Formula, System, Method, Remark, Result
gaseous LuOF, name: fluorooxolutetium, B2GP-PLYP-D3(BJ)//ωB97X-D3(BJ), not checked against measurements, vertical ionization energy 9.13 eV; adiabatic ionisation energy 8.56 eV; EA (vertical) 1.42 eV; EA_ad 1.54 eV; first VDE of the corresponding monoanion 1.55 eV
gaseous MgH(OH), name: hydrido(hydroxo)magnesium, PBE0-D3(BJ)//ωB97X-D3(BJ), not checked against measurements, vertical ionization energy 10.25 eV; adiabatic IP (cation undergoes rearrangement) 7.10 eV; EA_ad 0.30 eV; first VDE of the corresponding monoanion 0.78 eV
gaseous MoO2Br, name: bromodioxomolybdenum, r2SCAN-D4//ωB97X-D3(BJ), not checked against measurements, vertical ionization energy 9.35 eV; adiabatic ionisation energy 9.08 eV; EA (vertical) 2.01 eV
gaseous C2F4, name: tetrafluoroethylene, r2SCAN-D4//ωB97X-D3(BJ), this method's mean absolute error is over its lab check's limit, vertical ionization energy 10.08 eV
gaseous BHEt2, name: diethylborane, r2SCAN-D4//ωB97X-D3(BJ), this method's mean absolute error is over its lab check's limit, vertical ionization energy 9.91 eV
gaseous WF6(NMe3), name: hexafluoro(trimethylamine)tungsten, r2SCAN-D4//ωB97X-D3(BJ), not checked against measurements, vertical ionization energy 10.82 eV; AIE (cation is a loosely bound fragment complex) 7.71 eV; EA (vertical) 1.21 eV; adiabatic electron affinity (anion is a weakly bound complex of fragments) 2.37 eV; anion VDE (anion is a weakly bound complex of fragments) 3.15 eV
gaseous ZnEt2(NMe3), name: diethyl(trimethylamine)zinc, r2SCAN-D4//ωB97X-D3(BJ), not checked against measurements, vertical ionization energy 7.43 eV; adiabatic ionisation energy 6.71 eV
gaseous CuCp(N2), name: (cyclopentadienyl)(dinitrogen)copper, B2GP-PLYP-D3(BJ)//ωB97X-D3(BJ), not checked against measurements, vertical ionization energy 7.84 eV